We ran r²SCAN on La2 Pd1 (C2/m) and found that its net magnetic moment is 0.21 μB/atom.
When Pr6Dy9H4O15F11 (Amm2) is calculated with r²SCAN (remark: 4f moments left out), the net magnetic moment is 0.00 μB/atom.
We ran optB86b-vdW on F6 Li1 Nb1 (P-31c) and found that its net magnetic moment is 0.00 μB/atom.
We ran r2SCAN+U on pyrochlore Cd2Ta2O7 and found that its net magnetic moment is 0.00 μB/atom.
When Cd2P2Se6 (R-3) is calculated with r2SCAN+rVV10, the net magnetic moment is 0.00 μB/atom.
When Bi5 Pt1 Sr8 (I-4) is calculated with r2SCAN+rVV10, the net magnetic moment is 0.00 μB/atom.
We ran r²SCAN on Ba3Sc2O6 (I4/mmm) and found that its net magnetic moment is 0.00 μB/atom.
When Hg1 S1 Se1 Zn1 (R3m) is calculated with r2SCAN+rVV10, the net magnetic moment is 0.00 μB/atom.